DFT results

- undercoordinated C site (three Si neighbors, one dangling bond) to which H has been added near the boundary between SiO₂ and 4H-SiC(11-20), 0.9 Å into the 4H-SiC from interface 2: r2SCAN (remark: one site in one model; shallow levels aren't counted; a lower structure may be missing) stable charge across the gap of 4H-SiC 0.00 e